compound & symmetry & system & method & isotropic HFCC for ¹³C [MHz] & axial component b of the carbon-13 hyperfine tensor (A∥ = a + 2b) [MHz] & spin density integrated over the atom's Voronoi cell [electrons] \\
\hline
4H-SiC & No. 186 & V$_{Si}$–C$_{Si}$ pair, 4H polytype, charge -3, spin 1/2, on the hexagonal site of Si and the quasi-cubic site of Si, about Cs symmetry, nucleus: C with 4 Si at 1.87 to 1.91 Å, 2.91 Å from the atom with the most spin, mean of 2 alike & DD-PBE0 on HSE06 geometries & 21.8 & 3.47 & 0.033 \\